DFT results

compound & system & theory & remark & Bader charge of the reacting Ru atom at the transition state [e] & Bader charge of the reacting O atom at the transition state [e] \\
\hline
bare RuO2(110) & reaction H2 → H* + H* (dissociative adsorption), 1.18 nm² cell & r2SCAN+rVV10 & r2SCAN+rVV10's magnetism here may be an artefact & 1.68 & -0.91 \\